| Crystal | Symmetry | System | Theory | Remark | Isotropic ⁹¹Zr hyperfine coupling a [MHz] |
|---|---|---|---|---|---|
| m-ZrO$_{2}$ | - | N on the O site paired with C on the O site, charge 0, spin 1/2, on the O site with 4 Zr at a mean 2.21 Å and the O site with 3 Zr at a mean 2.09 Å, about C1 symmetry, nucleus: Zr with 6 O at 2.07 to 2.31 Å and 1 C at 2.41 Å, 3.69 Å from the atom with the most spin | r²SCAN on HSE06 geometries | this charge is never the stable one; the isotropic part is numerically unsure by about 3 MHz; the isotropic part lacks core polarization; in a test radical the isotropic part was over 25% off the all-electron value | -4.29 |
| ordered Hf$_{0.5}$Zr$_{0.5}$O$_{2}$ | Pc | Sr on the Hf site, polar orthorhombic phase, Hf and Zr in alternate (001) planes, charge -1, spin 1/2, about C1 symmetry, nucleus: Zr with 7 O at 2.01 to 2.35 Å, 2.1 Å from the atom with the most spin | PBEsol on HSE06 geometries | this charge is never the stable one; the isotropic part is numerically unsure by about 3 MHz; the isotropic part lacks core polarization | 9.81 |